1. cubic calcium titanate [Pm-3m]: DFT (PBE) computed smallest direct gap 2.381 eV; vs experiment: CaTiO3 (orthorhombic perovskite, Pnma): smallest direct gap 3.5 eV (Gamma-Gamma, approximate)
2. MgCdS2 [R3m]: HSE06 hybrid DFT computed smallest direct gap 2.916 eV